{"compound": "single Cu adatom on a pseudomorphic Ni bilayer on Cu(100)", "method": "GGA-PBEsol", "remark": "not checked against measurements; the added element's arrangement is assumed", "hopping barrier along the easiest diffusion direction [eV]": 0.647, "barrier for replacement of a surface-layer atom by the adatom (exchange process) [eV]": 1.029}